First-principles data

Q: What does optB86b-vdW on r²SCAN geometries give for $\mathrm{Si_{Mo}}$ in MoN (molybdenum mononitride) (Pnma, no. 62) (remark: not checked against measurements; the perfect host can distort, which makes this less sure; may not be converged with the cell's size)?
A: The heat of solution of silicon (references: bulk Si and bulk Mo) is 1.77 eV.

Task: estimate the r²SCAN+rVV10 result for the reaction Hf(NO3)4 → HfN4O12* (with its ring open) at a full inhibitor layer of butanethiol (bound by BuSH → C4H9S* + ½ H2; 5.7 per nm²) on Ru (0001), bare (1.57 nm² supercell) (remark: an unconfirmed saddle; the inhibitors move aside, over an unknown barrier).
Answer: transition-state N–O distance (reacting atoms) 1.69 Å, transition-state N–Ru distance (reacting atoms) 2.79 Å and transition-state O–Ru distance (reacting atoms) 3.31 Å

Task: estimate the PBEsol result for BaTiO$_3$ with the perovskite structure (film orientation (001), biaxial strain +3%, space group Amm2 (No. 38), pseudocubic frame with a ≤ b) (remark: not checked against measurements; the cell is polar, so this may be a frozen ferroelectric's response).
Answer: polarization P from ionic displacements and formal charges 32.5 μC cm⁻²

Q: What does optB88-vdW//rev-vdW-DF2 give for the reaction AlH(iPr-amd)* → AlH* + iPr-amd* on Al/Co-terminated CoAl(110) (iPr-amd: N,N'-diisopropylacetamidinate) (remark: the same calculation in rev-vdW-DF2 missed its lab check; a much lower path may exist; DFT didn't follow the whole path)?
A: The activation barrier relative to the adsorbed reactant is 2.49 eV.

Task: estimate the rev-vdW-DF2 result for CH$_3$OH* dissociation to CH$_3$O* + H* on the NiSi(111) surface exposing both Ni and Si.
Answer: transition-state O–H bond length for the bond being broken 1.26 Å, magnitude of the TS imaginary frequency with the slab atoms held fixed 1319 cm^-1, total net Bader charge of the adsorbed species in the TS geometry -0.44 e and zero-point vibrational energy correction to the forward reaction barrier -0.17 eV

Task: estimate the HSE06 (partly with r²SCAN force constants) + T-matrix and Boltzmann transport result for $\mathrm{H_{O}}$ in α-alumina (R$\bar{3}$c, no. 167) (direction-averaged, q = +1, n$_{def}$ = 1e20 cm⁻³, carrier-phonon scattering not included) (remark: the same calculation in r2SCAN missed its lab check on dopants that give free carriers; the defect's scattering is probably a little low).
Answer: LTC at 300 K with the defect modelled solely by changes in interatomic force constants 33.3 W/(m·K)

Q: What does r2SCAN give for O on N's site in a stack of monoclinic ZrO2(010) between TiN(001) electrodes with 5.5 more O per nm² (at a depth of 4.3 Å into the electrode from interface 1, bonded to 6 Ti, 9.2×10¹³ cm⁻²) (remark: one site in one model; only its sign was checked against measurements)?
A: The ΔSBH for electrons (positive = increase in effective work function) is -0.02 eV.

Task: estimate the transition-state theory on optB88-vdW//r²SCAN+rVV10 result for the reaction TaCl5 → TaCl4* + Cl* at a full inhibitor layer of butanethiol (bound by BuSH → C4H9S* + ½ H2; 6.1 per nm²), less one molecule per cell, on Cu (111), bare (1.48 nm² slab cell, gas phase at 10 Pa) (remark: not checked against measurements; with estimated vibrations).
Answer: lg(k/s⁻¹) for the reaction starting from the adsorbed state, 400 °C 3.5

Task: estimate the r2SCAN result for an O atom (bonded to 3 Ga and 1 Zn at 1.94 to 2.31 Å) in a-In–Ga–Zn–O with cation ratio In:Ga:Zn = 1:4:1 (melt-quench model no. 1, without defects) (remark: such values missed their lab check; a learned potential made the glass).
Answer: C_Q (e²qQ/h) of ¹⁷O 2.86 MHz and EFG asymmetry parameter η 0.18

Q: What does ωB97M-V//PBE0-D3(BJ) give for the gas-phase reaction AlHEt2 → AlEt2 + H (remark: not checked against measurements)?
A: The bond dissociation enthalpy, ΔH_298 is 361.1 kJ mol⁻¹, the Gibbs free energy of reaction at 298 K and 1 bar is 329 kJ mol⁻¹, the Gibbs free energy of reaction at 500 K and 1 bar is 307 kJ mol⁻¹ and the Gibbs free energy of reaction at 700 K and 1 bar is 284 kJ mol⁻¹.

Task: estimate the PBEsol on rescaled r²SCAN geometries result for a freestanding [100]-oriented nanowire, 0.44 nm in diameter, of IrSi (iridium monosilicide) (Pnma, no. 62) (6 atoms per unit cell, composition Ir$_3$Si$_3$) (remark: partly reconstructed from the ideal cut).
Answer: max. site magnetic moment 0.20 μ_B, minimum atomic magnetic moment m$_{min}$ (negative when opposite to the largest moment) 0.02 μ_B and net magnetic moment per 6-atom cell (sum of atomic moments) 0.46 μ_B

Task: estimate the HSE06 on r²SCAN+rVV10 geometries result for α-PbO$_2$-type TiO$_2$ with 2 Ga substituted for Ti and 1 O vacancy per 12 formula units (most stable of the configurations tested, unstressed) (remark: the same calculation in r2SCAN+rVV10 missed its lab check; these methods wrongly put other TiO2 phases below rutile; the α-PbO2-type cell's phonons weren't tested).
Answer: total energy referenced to the rutile polymorph 17.2 meV per formula unit